Simulation summary

Task: estimate the SevenNet-0+D3(BJ) (machine-learned potential) result for Ga4SSe2Te [P3m1, no. 156] (12% unlike-species pairs, P3m1 ordering).
Answer: ΔHf -0.52 eV per atom

Task: estimate the MACE-MPA-0 (machine-learned potential) result for In2NP [P3m1, no. 156].
Answer: ΔHf 0.03 eV per atom

Task: estimate the MACE-MPA-0 (machine-learned potential) result for CaS2Sr [R-3m, no. 166].
Answer: ΔHf -2.15 eV per atom

Q: What does r2SCAN meta-GGA give for beta-NV2 (remark: doubtful: it includes the strain energy of another functional's geometry)?
A: The ΔHf is -1.10 eV per atom.
Measurements on NV2 (P-31m) find a formation enthalpy of -264.5 kJ/mol (298 K).

Task: estimate the DFT-LDA result for AlB3N3P [Imm2, no. 44] (remark: doubtful: it includes the strain energy of another functional's geometry).
Answer: ΔHf -0.94 eV per atom

Task: estimate the MACE-MPA-0 (machine-learned potential) result for GeO4Si [F-43m, no. 216].
Answer: ΔHf -2.33 eV per atom

Task: estimate the r2SCAN meta-GGA result for Cd2Mg2S3Te [P3m1, no. 156].
Answer: ΔHf -1.11 eV per atom

Task: estimate the GGA-PBEsol result for HfO3Se5Ta3 [Pmm2, no. 25].
Answer: ΔHf -1.43 eV per atom